Crystal, Case, Theory, Remark, Ground-state Bader charge of Ta [e], Atoms-in-molecules (AIM) charge on Ta with the core vacancy present and its charge counted [e]
bare Ta(110), "surface Ta atom (bonded to H and 10 Ta, and to N of the adsorbate; 0.1 Å above the adsorbate-free surface's top heavy atom) beside reacted SiMe2(NMe2)2 (split into C4H12NSi (on Ta), C2H5N (on Ta) and H (on Ta)), coverage 0.81 per nm²", r2SCAN on r2SCAN+rVV10 geometries, other products may be lower, 0.47, -0.24
"bare θ-TaN(0001), ending in Ta", "surface Ta atom (bonded to 3 N, and to Cl and Mo of the adsorbate; level with the adsorbate-free surface's top heavy atom) beside reacted MoCl5 (split into Cl2Mo (on Ta) and 3 × Cl (on Ta)), surface coverage 1.12 nm⁻²", r2SCAN on r2SCAN+rVV10 geometries, "the surface is metastable, as it has a lower form; other products may be lower", 1.00, 0.33